Simulation summary

Q: What does r2SCAN+rVV10 give for Ni3PtSi4(010) surface (P2_1/m, #11) (3.4 Å slab)?
A: The work function is 4.99 eV.

Task: estimate the BEEF-vdW result for the (110) surface of Pd4NiAl5 (P4/mmm) (4.2 Å film).
Answer: work function 4.96 eV

Q: What does r2SCAN+SOC give for Mo3Nb2Ti(100) surface (Cmm2, #35) (9.5 Å slab)?
A: The work function is 3.70 eV.

Q: What does LDA give for the (110) surface of NbRu2Al (P4/mmm) (4.4 Å film) (remark: doubtful)?
A: The work function is 4.61 eV.

Task: estimate the GGA-PBEsol result for Sn2SrGe2(11-20) surface (P-3m1, #164) (9.6 Å slab).
Answer: work function 3.83 eV

Task: estimate the BEEF-vdW result for Co4Fe(0001) surface (R-3m, #166) (8.0 Å slab).
Answer: work function 4.54 eV

Task: estimate the rMS-RPBEl result for GaCuHfSc(110) surface (F-43m, #216) (9.2 Å slab).
Answer: work function 3.84 eV

Q: What does LDA give for a (110) thin film of RuTaZr (roughly 11 Å in thickness, outermost Ru sites occupied by Co)?
A: The work function is 3.52 eV.